Computed values

We ran r²SCAN+rVV10 on Gd-doped polar orthorhombic ZrO2 (Pca2₁) with Gd on 18.8% of cation sites and charge-compensating vacancies on 4.69% of O sites (zero stress, one Zr26Gd6O61 special quasirandom structure (SQS)) (remark: the polar phase is strongly distorted; a more distorted form of the stress-free polar phase is lower) and found that its density (ρ) is 6.368 g/cm^3 and its effective polar optical phonon frequency is 264 1/cm.

We ran r²SCAN+rVV10 on monoclinic (P21/c) ZrO2 where La and Ce occupy 12.5% and 6.25% of the cation sites and compensating vacancies occupy 3.12% of the O sites (zero stress, one Zr26La4Ce2O62 special quasirandom structure (SQS)) and found that its density (ρ) is 5.921 g/cm^3 and its effective polar optical phonon frequency is 310 1/cm.

When solid Ga(py)Cl2H (molecular crystal, space group P-1, 4 formula units per primitive cell) is calculated with rev-vdW-DF2, the D_calc is 1.872 g/cm^3.

When solid Rh(C15H21Si) (C15H21Si has SMILES CC1=C(C)C(C[Si](C)(C)c2ccc[cH-]2)=C1C) (hypothetical molecular crystal isostructural with its cobalt counterpart, space group P-1, 4 formula units per primitive cell) is calculated with rev-vdW-DF2, the D_calc is 1.517 g/cm^3.

When solid Rh2(C14H18)(CO)4 (C14H18 has SMILES CC1=C(C)C2=C(C)C(C)=C(C)C2=C1C) (molecular solid crystallizing in P21/c, primitive cell containing 4 formula units) is calculated with rev-vdW-DF2, the D_calc is 1.855 g/cm^3 and the unit cell dimension along the unique axis is 10.751 angstrom.

We ran r²SCAN+rVV10 on Tb-doped polar orthorhombic ZrO2 (Pca2₁) with Tb on 6.25% of cation sites and charge-compensating vacancies on 1.56% of O sites (zero stress, one Zr30Tb2O63 special quasirandom structure (SQS)) and found that its density (ρ) is 6.136 g/cm^3 and its effective polar optical phonon frequency is 290 1/cm.

We ran r²SCAN+rVV10 on (Li, B)-codoped w-ZnO with Li on 16.7% and B on 16.7% of cation sites (zero stress, one Zn32Li8B8O48 special quasirandom structure (SQS)) and found that its density (ρ) is 4.891 g/cm^3, its effective IR-active phonon frequency for E ⊥ c is 408 1/cm and its effective polar phonon frequency for E ∥ c is 407 1/cm.

We ran rev-vdW-DF2 on solid Al2(NEt2)2(tBu)2Cl2 (molecular solid, space group P-1, 1 formula unit in the primitive cell, assumed isostructural with the gallium analog) and found that its D_calc is 1.193 g/cm^3 and its lowest optic mode frequency at the Brillouin-zone centre is 50 1/cm.